(101) Fe2CoB2 surface (P4/mbm), d_slab = 6.3 Å; PET-OMat-S (machine-learned potential); γ_surf: 2.82 J/m^2
wurtzite-derived zinc silicon nitride, substitutional Rh on the Zn site (RhZn), 1/8 substitution; r²SCAN+D3(BJ); total spin moment per cell: 3 μ_B; maximum site-projected spin moment: 1.775 μ_B